Simulation summary

AlCoRuTa [P4mm], -0.75% (001) biaxial strain | PET-OMAD-S (machine-learned potential) (remark: without LO-TO splitting) | maximum zone-center phonon frequency (no LO-TO splitting): 379 cm^-1
InCu2AlO4 [P2/m] | MACE-MPA-0 (machine-learned potential) (remark: without LO-TO splitting) | maximum zone-center phonon frequency (no LO-TO splitting): 655 cm^-1
CrF2 [P21/c], +1.2% (100) biaxial strain | r2SCAN+rVV10 (remark: without LO-TO splitting) | maximum zone-center phonon frequency (no LO-TO splitting): 516 cm^-1
Ge5Si [P3m1], pressurized to 1 GPa | DFT-PBEsol (remark: without LO-TO splitting) | maximum zone-center phonon frequency (no LO-TO splitting): 398 cm^-1